Calculated properties

LDA run on Hg2AsCl2 (C2/m) finished: computed widest DOS gap near the Fermi level E_F = 1.202 eV, computed energy separation between the highest filled and lowest empty states = 1.202 eV